First-principles data

Crystal	Space group	System	Functional	Remark	Result
low quartz (SiO2)	-	F_i–F_O, charge -1, spin 1/2, about C1 symmetry, nucleus: O with 2 Si at 1.61 to 1.65 Å, 1.65 Å from the atom with the most spin	HSE06	this charge is never the stable one	a_iso(¹⁷O) -56.1 MHz; ¹⁷O anisotropic HFCC A_aniso (A∥ = A_iso + 2A_aniso) -4.15 MHz; e²qQ/h for ¹⁷O -5.72 MHz; electric field gradient asymmetry parameter 0.18; spin density integrated over the atom's Voronoi cell 0.028 electrons; integrated s spin density inside the atomic PAW sphere 0.006 electrons
Al1 N1	-	H_i defect, charge 0, spin 1/2, about C3v symmetry, nucleus: Al with 4 N at 1.89 Å, 3.8 Å from the atom with the most spin, mean of 3 alike	r2SCAN on HSE06 geometries	this charge is never the stable one; the isotropic part lacks core polarization	a_iso(²⁷Al) 3.27 MHz; ²⁷Al dipolar hyperfine coupling b (A∥ = a_iso + 2b) 0.61 MHz
substitutional Mg on the Zn site at the 180° domain wall lying in the (10-10) plane of wurtzite ZnO	-	the zigzag inversion boundary IDB*, charge 0, one defect per 101 Å² of wall	PBEsol on r2SCAN+rVV10 geometries	not checked against measurements	energy of attraction between the defect and the domain wall (negative if they repel) 0.014 eV; magnitude of ΔE between the domains on either side of the wall 0.000 eV
Zn2SnO4	P4122	interstitial Mg	HSE06 + a hydrogenic model with r2SCAN's band mass	a lower state may be missing; the guest may have taken a host atom's site; the host's gap may be too narrow; this method missed its lab check	(+2/+1) CTL above the VBM 3.22 eV; (+2/+1) CTL below the CBM 0.11 eV
interstitial O at the (113) twin grain boundary in C54-phase TiSi2	-	one solute atom per 0.72 nm², with a the shortest axis and c the longest	PBEsol	not checked against measurements; the fracture surfaces are metastable	Rice-Wang embrittlement energy per solute atom, signed negative for embrittlers and positive for cohesion enhancers, solute not redistributed after cleavage -1.21 eV
clean TiN(100)	-	reaction WCl5 → WCl4* + Cl* at a full inhibitor layer of butanethiol (bound by BuSH → C4H9S* + ½ H2; 5.6 per nm²), 1.78 nm² cell, gas at 10 Pa	transition-state theory on rev-vdW-DF2//r2SCAN+rVV10	not checked against measurements; from a constrained structure, not a true saddle; other bonds change too; the inhibitors move aside, over an unknown barrier; the product can fall back, so it assumes a further step that takes 1 s; the reference layer relaxed to a lower form; the top may be a constrained point on the way into the layer; with estimated vibrations	lg(r_net / s⁻¹) per site, competing pathways excluded, T = 250 °C -27.2; lg(r_net / s⁻¹) per site, competing pathways excluded, T = 400 °C -24.4; lg(r_net / s⁻¹) per site, competing pathways excluded, T = 550 °C -22.7
transition state of the gas-phase insertion WH2Cp2 + SiCl2 → WH(SiHCl2)Cp2	-	singlet path	ωB97X-D3(BJ)	-	absolute value of the imaginary frequency 503 cm^-1; sum of Hirshfeld atomic charges Σq over the fragment from reactant 1 0.38 e
monoclinic ZrO2	P21/c	Si on O's site, on the 4e site with 3 Zr + 1 O neighbours at a mean 2.21 Å	DD-RSH-CAM	-	nearest-neighbour Si–O distance, charge state 0 1.73 Å; off-center distance of the Si dopant, charge state 0 1.32 Å; nearest-neighbour Si–Zr distance, charge state -2 2.47 Å; off-center distance of the Si dopant, charge state -2 1.18 Å; nearest-neighbour Si–Zr distance, charge state -3 2.46 Å; off-center distance of the Si dopant, charge state -3 1.28 Å
an isolated pair of neutral Xe atoms	-	lowest electronic state found, relative to the separate atoms	scalar-relativistic Hartree-Fock	the same calculation in r2SCAN missed its lab check on noble gases' repulsion below 80 eV	interaction potential at an internuclear distance of 2.4 Å 6.914 eV; interaction potential at an internuclear distance of 2.6 Å 4.071 eV; interaction potential at an internuclear distance of 2.8 Å 2.373 eV; interaction potential at an internuclear distance of 3 Å 1.369 eV; interaction potential at an internuclear distance of 3.25 Å 0.679 eV; interaction potential at an internuclear distance of 3.5 Å 0.331 eV
the reaction MoO(NH2)(OH)* → MoO(H2O)(NH)* on Mo/N-terminated β-Mo2N(001)	-	-	r2SCAN+rVV10//rev-vdW-DF2	this method puts whole depositions too far uphill	ΔEr (each adsorbed species calculated separately) 0.82 eV
2H-WSe2	P63/mmc	O on Se's site, 2H polytype, at the measured lattice, charge 0, atom: W with 1 O at 2.08 Å and 5 Se at 2.52 to 2.54 Å, 2.1 Å from the defect	PBEsol ΔSCF on r2SCAN geometries	such values missed their lab check, which had only other elements	ΔEB(W 4f) relative to the perfect crystal 0.27 eV
beta-Si3N4	-	O_N defect, on the N site with 3 Si neighbours at a mean 1.73 Å, net spin 0 μB at charge +1 and 1 μB at charge 0	r2SCAN + one-dimensional multiphonon theory with HSE06 coupling	one charge is never the lowest (negative U); one vibration describes it poorly; from an extrapolated curve; other routes probably dominate; such values missed their lab check badly, and real capture can be far faster	direct nonradiative multiphonon electron capture cross section at T = 300 K, initial charge state +1 4.6e-20 cm²
dissociative electron attachment to gas-phase Sn(SiCl3)Cl3 yielding Cl⁻ and Sn(SiCl3)Cl2	-	-	PBE0-D3(BJ)//ωB97X-D3(BJ)	not checked against measurements	minimum energy thermochemically required for the reaction at 0 K 0.04 eV
H-covered Si(001)-2×1, with one C atom just under the site	-	reaction BH3(g) + H* → BH2* + H2(g) (exchange with a surface group; the two bonds swap partners) at a surface Si atom, 2.36 nm² cell	r2SCAN+rVV10	-	zero-point vibrational energy (ZPVE) correction to the reaction energy between separated reactants and separated products -0.08 eV
gaseous CoF(CO)3⁻	-	doublet, anion of: tricarbonylfluorocobalt	ωB97X-D3(BJ)	-	interatomic distance d(Co-F) 1.917 Å; shortest distance from the central cobalt atom to a ligand carbon atom 1.796 Å; longest center-to-ligand Co–C distance 1.811 Å; smallest C–Co–C bond angle 99 degrees; maximum C-Co-C angle 116 degrees; smallest angle between Co–C and Co–F bonds at the same Co atom 111 degrees
hydroxylated monoclinic HfO2(-111), with 2.3 terminal OH and 2.3 bridging OH per nm²	-	band of the Hf-O stretch of OH bonded to two Hf (mixed with the skeletal bend at Hf bonded to three Br and three O; one mode per cell) at the reacting site after the step O-H* + HfBr4 → O-HfBr3* + HBr, 1.3 nm² cell	rev-vdW-DF2	not checked against measurements; the product may have lower forms; less sure, as it couples to atoms that were held	IR band intensity per simulation cell (electric field along the surface normal) 6.5 km/mol
amorphous InGaZnO4 of low density (5.24 g/cm³)	-	O atom (neighbours Ga at 1.80 Å (which has 4 O), Zn at 1.95 Å (4 O), Ga at 1.95 Å (5 O)), defect-free, quenched sample 2	r2SCAN	not checked against measurements; a learned potential made the glass	initial-state O 1s core-level binding energy shift relative to the O average in the defect-free film 0.02 eV
isolated Ne⁰–Ca⁰ atom pair	-	lowest electronic state found, relative to the separate atoms	scalar-relativistic Hartree-Fock	not checked against measurements	interaction potential at an internuclear distance of 0.9 Å 72.94 eV; interaction potential at an internuclear distance of 1 Å 51.04 eV; interaction potential at an internuclear distance of 1.1 Å 36.06 eV; interaction potential at an internuclear distance of 1.2 Å 25.08 eV; interaction potential at an internuclear distance of 1.3 Å 17.09 eV; interaction potential at an internuclear distance of 1.4 Å 11.47 eV
one Nb atom on free-standing graphene with a six-atom hole (one ring) whose 6 rim atoms each carry one H	-	at the transition state for passing through	r2SCAN+rVV10	the highest hop lies on one face, not in the crossing	sheet distortion energy (E_dist) 2.82 eV
the reaction Ir(MeCp)(chd)(g) → Ir(s) + chd(g) + cyclo[C(CH2)CHCHCHCH](g) + 1/2 H2(g)	-	chd: 1,3-cyclohexadiene	ωB97M-V with measured sublimation enthalpies	this method missed its lab check	heat of reaction at 298 K (ΔH) 1.12 eV
gaseous SeS2⁻	-	doublet, anion of: selenium disulfide	ωB97X-D3(BJ)	-	vibrational zero-point energy 0.072 eV
amorphous In-Zn oxide (In:Zn = 1:5)	-	O atom (bonded to 2 In and 2 Zn; 3.08 Å from the defect) at an O vacancy (charge 0; the missing O was bonded to 4 Zn; nearest metals Zn at 1.5 Å, Zn at 1.8 Å, Zn at 2.0 Å, Zn at 2.4 Å and Zn at 3.2 Å)	r2SCAN	not checked against measurements; a learned potential made the glass; with the core hole its sign may differ	initial-state O 1s core-level binding energy shift relative to the O average in the defect-free film -0.06 eV; O 1s binding energy shift without final-state effects, relative to the same atom in the absence of the defect -0.03 eV
the reaction cyclo[C(C(C)(CH3))CHCHC(CH2)CHCH]* → cyclo[C(C(C)(CH2))CHCHC(CH2)CHCH]* + H* on Ru(0001)	-	-	RPBE//rev-vdW-DF2	-	activation energy (Ea) relative to the adsorbed reactant state 0.94 eV
the gas-phase reaction Ru(EtCp)(dmpd) + HF → Ru(dmpd)F + EtCpH	-	dmpd: 2,4-dimethylpentadienyl	PBE0-D3(BJ)	-	imaginary frequency of the transition state (absolute value) 904 cm^-1; transition-state F-H bond length (bond being broken) 1.209 Å; transition-state Ru-C bond length (bond being broken) 2.972 Å; d(C-H) of the forming bond in the transition state 1.312 Å; d(Ru-F) of the forming bond in the transition state 2.154 Å